Simulation summary

According to r²SCAN ΔSCF, a Zn atom (neighbours O at 1.94, 1.99 and 2.02 Å; H at 1.65 Å; nearest metal Zn at 2.92 Å; 1.65 Å from the defect) at interstitial H (charge -1; as H on metal; nearest metals Zn at 1.7 Å, Zn at 1.7 Å, Ga at 3.3 Å, Zn at 3.5 Å and In at 3.7 Å) in amorphous InGaZnO4 of low density (5.53 g/cm³) (remark: not checked against measurements; a learned potential made the glass; usually not the lowest form at this charge; without the cell's charged background, about 0.2 eV higher per unit of positive charge) has a Zn 2p BE shift vs. mean Zn BE of the defect-free film of -0.28 eV.